Compound	Case	Functional	Remark	Result
amorphous Al₂O₃ surface bearing 7.2 OH groups per nm²	diethylzinc adsorbed on a full inhibitor layer of aniline (bound by aniline + OH* → C6H6N* + H2O; 4.5 per nm²), lateral cell area: 1.11 nm²	transition-state theory on ωB97M-V//r2SCAN+rVV10	not checked against measurements; one patch of a glass that a learned potential made; the slab has a lower form; with estimated vibrations	log10 k_des (k_des in s⁻¹) for desorption of the intact molecule at 150 °C 11.9; log10 k_des (k_des in s⁻¹) for desorption of the intact molecule at 250 °C 12.9
CH3-terminated a-SiO₂ (a proxy for SiOCH, with Si-CH₃ and OH coverages of 2.8 and 1.4 nm⁻², respectively) holding the species formed in O-H* + WCl₅ → O-WCl₄* + HCl	H2 adsorbed, lateral cell area: 1.45 nm²	transition-state theory on optB88-vdW//r2SCAN+rVV10	not checked against measurements; one patch of a glass that a learned potential made; the reference surface relaxed to a lower form; the slab may have a lower form	log10 k_des (k_des in s⁻¹) for desorption of the intact molecule at 150 °C 12.2; log10 k_des (k_des in s⁻¹) for desorption of the intact molecule at 250 °C 12.0; log10 k_des (k_des in s⁻¹) for desorption of the intact molecule at 350 °C 11.9; log10 k_des (k_des in s⁻¹) for desorption of the intact molecule at 450 °C 11.9
Ir (111), bare	MoF6 adsorbed, lateral cell area: 1.02 nm²	transition-state theory on optB88-vdW//r2SCAN+rVV10	not checked against measurements; the adsorbed molecule has a nearly broken bond	log10 k_des (k_des in s⁻¹) for desorption of the intact molecule at 150 °C 12.6
Ru (0001), bare	tetrakis(dimethylamido)hafnium adsorbed on a full inhibitor layer of 1-octanethiol (bound by OctSH → C8H17S* + ½ H2; 5.7 per nm²), lateral cell area: 1.57 nm²	transition-state theory on optB88-vdW//r2SCAN+rVV10	not checked against measurements; with estimated vibrations	log10 k_des (k_des in s⁻¹) for desorption of the intact molecule at 150 °C 12.0
bare Cu(111)	HfCl4 adsorbed on a full inhibitor layer of CF3C2H4SH (bound by CF3C2H4SH → C3H4SF3* + ½ H2; 6.1 per nm²), less one molecule per cell,, 1.48 nm² cell	transition-state theory on optB88-vdW//r2SCAN+rVV10	not checked against measurements; the reference layer relaxed to a lower form; with estimated vibrations	log10 k_des (k_des in s⁻¹) for desorption of the intact molecule at 150 °C 11.1; log10 k_des (k_des in s⁻¹) for desorption of the intact molecule at 250 °C 12.1; log10 k_des (k_des in s⁻¹) for desorption of the intact molecule at 350 °C 12.8
4H-SiC(0001) surface with each outermost Si atom capped by a single H	(cyclopentadienyl)tris(dimethylamido)hafnium adsorbed, lateral cell area: 0.98 nm²	transition-state theory on HSE06-D3(BJ)//r2SCAN+rVV10	not checked against measurements; on the hexagonally stacked one of this polytype's two terraces	log10 k_des (k_des in s⁻¹) for desorption of the intact molecule at 150 °C 10.4; log10 k_des (k_des in s⁻¹) for desorption of the intact molecule at 250 °C 12.0; log10 k_des (k_des in s⁻¹) for desorption of the intact molecule at 350 °C 13.0
Si(100) (2×1) reconstructed surface with every dimer atom capped by one H	tetraisopropoxohafnium adsorbed, lateral cell area: 2.36 nm²	transition-state theory on optB88-vdW//r2SCAN+rVV10	not checked against measurements	log10 k_des (k_des in s⁻¹) for desorption of the intact molecule at 150 °C 8.2; log10 k_des (k_des in s⁻¹) for desorption of the intact molecule at 250 °C 10.3; log10 k_des (k_des in s⁻¹) for desorption of the intact molecule at 350 °C 11.8; log10 k_des (k_des in s⁻¹) for desorption of the intact molecule at 450 °C 12.8
Pt (111), bare	tricarbonyl(trimethylenemethane)ruthenium adsorbed on a full inhibitor layer of pyridine (bound by pyridine → C5H4N* + ½ H2; 4.2 per nm²), lateral cell area: 1.67 nm²	transition-state theory on r2SCAN+rVV10	not checked against measurements; with estimated vibrations	log10 k_des (k_des in s⁻¹) for desorption of the intact molecule at 150 °C 12.8
amorphous WO₃ slab with a surface OH density of 4.1 per nm², modeling the native oxide on tungsten	H2O adsorbed on a full inhibitor layer of trimethoxy(propyl)silane (bound by Si(nPr)(OMe)3 + H* → SiC5H13O2* + CH4O; 2.0 per nm²), lateral cell area: 1.46 nm²	transition-state theory on rev-vdW-DF2//r2SCAN+rVV10	r2SCAN+rVV10 missed its lab check on layers' densities and losses; one patch of a glass that a learned potential made	log10 k_des (k_des in s⁻¹) for desorption of the intact molecule at 150 °C 12.7
clean (100) surface of TiN	bis(ethylcyclopentadienyl)ruthenium adsorbed on a full inhibitor layer of ethanethiol (bound by EtSH → C2H5S* + ½ H2; 5.0 per nm²), lateral cell area: 1.78 nm²	transition-state theory on optB88-vdW//r2SCAN+rVV10	not checked against measurements; with estimated vibrations	log10 k_des (k_des in s⁻¹) for desorption of the intact molecule at 150 °C 10.1; log10 k_des (k_des in s⁻¹) for desorption of the intact molecule at 250 °C 11.7; log10 k_des (k_des in s⁻¹) for desorption of the intact molecule at 350 °C 12.7
amorphous Si3N4 with 4.3 NH2 and 4.3 NH per nm², carrying the product of RuCpEt(CO)2 → RuC9H10O2* (with new covalent bonds)	H2 adsorbed, lateral cell area: 1.16 nm²	transition-state theory on rev-vdW-DF2//r2SCAN+rVV10	not checked against measurements; one patch of a glass that a learned potential made; the reference surface relaxed to a lower form; the slab has a lower form	log10 k_des (k_des in s⁻¹) for desorption of the intact molecule at 350 °C 13.1; log10 k_des (k_des in s⁻¹) for desorption of the intact molecule at 450 °C 13.0
W (110), bare	triisobutylaluminium adsorbed on a full inhibitor layer of butanethiol (bound by BuSH → C4H9S* + ½ H2; 6.1 per nm²), lateral cell area: 1.48 nm²	transition-state theory on optB88-vdW//r2SCAN+rVV10	not checked against measurements; with estimated vibrations	log10 k_des (k_des in s⁻¹) for desorption of the intact molecule at 150 °C 11.6